Simulation summary

Formula & Symmetry & Theory & Mixing energy relative to Ba$_{4}$IrS$_{6}$ and Sr$_{4}$IrS$_{6}$ in the R-3c structure [meV atom⁻¹] \\
\hline
Ba$_{7}$SrIr$_{2}$S$_{12}$ & R32 & PBEsol & -11.69 \\